[DD-RSH-CAM] orthorhombic MgZnO₂ (Pmc2₁), point defect Au_Zn, ordered phase of the alloy: closest gold–oxygen distance, charge state 0 = 2.07 Å, distance of the Au atom from the lattice site, charge 0 = 0.42 Å, closest gold–oxygen distance, charge state -1 = 2.07 Å, distance of the Au atom from the lattice site, charge -1 = 0.68 Å
[r²SCAN] Ta diffusion in the Σ9 symmetric tilt grain boundary of fcc Rh with (221) boundary plane and [11̄0] tilt axis (remark: this method missed its lab check): Ea along [11̄0], with any defect formation energy included = 2.65 eV, Ea along [114̄], with any defect formation energy included = 2.74 eV, activation energy in the easiest direction minus the bulk value = -1.06 eV, difference between grain-boundary and bulk activation energies plus segregation energy (lowest-barrier direction) = -1.27 eV
[r2SCAN+rVV10] non-crystalline Si₄O₅N₂, reaction Si-O + HCl → Si-Cl + H-O of one molecule with one Si-O bond, attacked Si centre linked to 3 O and 1 N, at one 1.64 Å bond selected for a low-lying TS and product, leaving O shared by 2 Si at an angle of 94° (remark: barely checked against measurements; a learned potential made the glass; probably about 0.2 eV too low, to judge by coupled cluster on molecules): ΔE‡ (relative to the separated gas molecule and glass) = 0.03 eV, transition-state energy above the molecule's lowest state beside the bond = 0.52 eV
[RPBE ΔSCF on r2SCAN+rVV10 geometries] uncovered (111) face of copper, C atom (in C8H13Pt; bonded to 3 H and Pt; one of 2 alike) of the adsorbed product of the step Pt(MeCp)Me3 → Pt(MeCp)Me2* + Me*, θ = 1.14 nm⁻² (remark: its lab check passed, but had no case like this; the product may have lower forms): C 1s binding energy (referenced to the Fermi level, calibrated to one measured line) = 283.92 eV
[PBEsol on HSE06 geometries] HfSiO4 (I41/amd), Si on Hf's site next to interstitial H, charge +2, spin 1/2, about C1 symmetry, nucleus: O with 1 Si at 1.61 Å and 2 Hf at 2.11 to 2.26 Å, 2.61 Å from the atom with the most spin: ¹⁷O isotropic hyperfine coupling constant = -1.72 MHz, electron–nuclear dipolar coupling constant T for ¹⁷O (A∥ = A_iso + 2T) = -11.6 MHz, e²qQ/h for ¹⁷O = -1.63 MHz, Voronoi spin population of the atom = 0.071 electrons
[PBEsol on HSE06 geometries] aluminum nitride, Li_Al–Hf_Al center, charge +1, spin 1, about Cs symmetry, nucleus: Li with 4 N at 1.93 to 2.14 Å, part of the defect, 2.14 Å from the atom with the most spin: isotropic HFCC of ⁷Li = -1.19 MHz, ⁷Li dipolar hyperfine coupling T (A∥ = a_iso + 2T) = -1.45 MHz, e²qQ/h for ⁷Li = 0.22 MHz, Voronoi spin population of the atom = 0.070 electrons
[RPBE] O solute at the Ir Σ5(310)[001] STGB (fcc), solute coverage of 1.07 nm⁻² (remark: the same calculation in r2SCAN missed its lab check): min. E_seg, E(most stable segregation site) − E(most stable site in bulk Ir) = -1.41 eV
[GGA-PBEsol] Co (P63/mmc), cleavage on the (10-11) plane, cut between atomic planes 1.56 Å apart: largest site magnetic moment with the two halves pulled rigidly apart by 1.05 Å = 1.83 Bohr magnetons, largest site magnetic moment with the two halves pulled rigidly apart by 1.4 Å = 1.84 Bohr magnetons, largest site magnetic moment with the two halves pulled rigidly apart by 1.9 Å = 1.84 Bohr magnetons, largest site magnetic moment with the two halves pulled rigidly apart by 2.6 Å = 1.83 Bohr magnetons, largest site magnetic moment with the two halves pulled rigidly apart by 3.6 Å = 1.83 Bohr magnetons, largest site magnetic moment with the two halves moved rigidly far apart = 1.82 Bohr magnetons
[transition-state theory on ωB97M-V//r2SCAN+rVV10] InN(0001) with H background coverage around the reaction site, reaction CH3* + H* → CH2* + H2(g) (elimination from an adsorbed fragment; the group's H leaves with the other site's H) at two neighbouring top atoms (In-CH3 and In-H), H coverage of 3/4 monolayer, surface supercell of 1.30 nm² (remark: not checked against measurements): log10[k(400 °C)/s⁻¹] = -6.5, log10[k(550 °C)/s⁻¹] = -3.3, log10[k(700 °C)/s⁻¹] = -1.0
[r²SCAN] InGaZnO₄:Lu (R3m) at a doping concentration of 7.7×10²⁰ cm⁻³ (6.25% of In replaced), layered Ga/Zn ordering, periodically repeated neutral impurities, r2SCAN lattice of the pure host crystal, spin-orbit coupling not included (remark: not checked against measurements): scattering potential of the dopant for conduction electrons (product of cell volume and r.m.s. matrix element, wave vector change 0.60 Å⁻¹, 1.09 eV from the band edge) = 38 eV Å³
[HSE06+D3(BJ)//r2SCAN+rVV10] lone zinc adatom on monolayer MoS₂, unreacted on the surface (remark: the same calculation in r2SCAN+rVV10 missed its lab check): binding energy relative to the free atom (positive = bound) = 0.42 eV
[HSE] rutile stannic oxide (P4₂/mnm), point defect Tc_Sn, lowest formation energy configuration for each q (remark: the supercell may bias an open shell's anisotropy; not checked against measurements): dE_f/dε for biaxial strain in the (001) plane, tension positive, q = 0 = 46 meV/%, strain derivative of the defect formation energy under uniaxial tension along [100], charge state 0 = 10 meV/%